DFT results

## α-cristobalite SiO<sub>2</sub>(101) slab bearing 4.9 single silanols (≡Si-OH) per square nanometer of surface, band of the bend of OH bonded to C and Hf (the lower in wavenumber of 2 such; one mode per cell) at the reacting site after the step O-HfCl3* + glycol → O-HfCl2(OCH2CH2OH)* + HCl (earlier: HfCl4 binds at O-H and loses Cl as HCl), in-plane cell area of 1.6 nm²
PBEsol results
remark: such values missed their lab check in r2SCAN+rVV10; another conformer than in r2SCAN+rVV10; the product may have lower forms; less sure, as it couples to atoms that were held
harmonic wavenumber: 450 cm⁻¹